DFT results

Fr2KZrOF5 [I4mm]; r²SCAN; E above hull: 0.0 meV/atom; density: 5.53 g/cm3; E_form (SOC): -3.354 eV per atom
HgTi2I6 [C2/m]; r²SCAN+U+rVV10 shifted to the HSE06 gap; refractive index n for 589 nm light polarised at 24° to the c axis: 2.54; refractive index at 589 nm for light polarized along b: 2.65; refractive index at 589 nm for light polarized at 26° to a: 2.94
NaPb2PuBr8 [P-1]; r²SCAN+rVV10 shifted to the HSE06 gap; long-wavelength index of refraction: 1.89; optical permittivity ε_opt: 3.56; refractive index n (λ = 589 nm): 1.93; optical anisotropy Δn in the long-wavelength limit: 0.024; double refraction for 589 nm light: 0.025; Abbe number: 30
Np [Pnma]; r²SCAN; g(EF): 1.97 per eV per atom
CsLiUCl5 [C2/c]; r²SCAN+U; magnetic moment per atom: 0.38 μB per atom
Na2Pa2O5Cl2 [I4/mmm]; r²SCAN shifted to the HSE06 gap; no(589 nm): 1.85; n (E ∥ c, λ = 589 nm): 1.83
Y4MgPdZn2 [R-3m]; r²SCAN; Vzz(Mg): -0.53 ×10²¹ V/m²; quadrupole asymmetry parameter for magnesium: 0.00; size of the Mg NMR quadrupolar coupling CQ: 2.53 MHz; highest-frequency Mg NQR line: 0.759 MHz; Vzz(Pd): 4.31 ×10²¹ V/m²; quadrupole asymmetry parameter for palladium: 0.00
Ba6IrPt2 [R-3]; r²SCAN; wavelength at the reflectance minimum: 470 nm; minimum reflectance of the dip: 26 %
ScPd5Zn2 [I4/mmm]; r²SCAN; intraband plasma frequency: 3.79 eV; rms band velocity at the Fermi level: 4.77 ×10⁵ m/s; figure of merit ρ0λ: 17.8 ×10⁻¹⁶ Ω m²; lowest plasma frequency ωp: 3.51 eV; maximum plasma frequency: 4.30 eV; figure of merit ρλ along the optimal transport axis: 16.3 ×10⁻¹⁶ Ω m²
KFe(SO4)2·H2O [P21/m]; HSE06; calculated Eg (direct): 3.65 eV
Ca2PdCu4Ga3 [P-4m2]; r²SCAN; ε2 at 3 eV excluding the intraband (Drude) term: 5.5; ε2 at 5 eV excluding the intraband (Drude) term: 5.4
Ta2RuRh [I4/mmm]; r²SCAN; ⟨q_Bader⟩(Ta): 1.15 e; ⟨q_Bader⟩(Ru): -1.13 e; ⟨q_Bader⟩(Rh): -1.18 e